PBE+D3(BJ) run on scandium silver bromide ScAgBr4 (P2/m, monoclinic) finished: unit cell dimension a = 6.203 Å, cell length b = 3.893 Å, unit-cell edge length c = 7.006 Å, mass per unit volume = 4.638 g/cm3, average nearest-neighbor distance ⟨d_NN⟩ = 2.681 Å, lattice parameter β (conventional cell) = 91.20 degrees
GGA-PBEsol run on ordered Ga0.75Al0.25As (Amm2, orthorhombic), Ge_Al defect, with 25% germanium finished: unit cell dimension a = 4.059 Å, cell length b = 8.046 Å, unit-cell edge length c = 11.38 Å, mean dopant-site bond length (CN = 4) = 2.510 Å, relative change in mean atomic volume = 0.922 %
GGA-PBEsol run on cadmium copper germanide CdCuGe (Ima2, orthorhombic), As_Ge defect, sublattice concentration 1/8 finished: unit cell dimension a = 5.052 Å, cell length b = 6.319 Å, unit-cell edge length c = 6.220 Å, mean dopant-site bond length (CN = 4) = 2.621 Å, relative change in mean atomic volume = 0.200 %
GGA-PBE run on zinc thiochromite (I41/amd, tetragonal), P_S defect, sublattice concentration 1/16 finished: unit cell dimension a = 7.096 Å, unit-cell edge length c = 9.996 Å, mean dopant-site bond length (CN = 4) = 2.367 Å, relative change in mean atomic volume = -0.399 %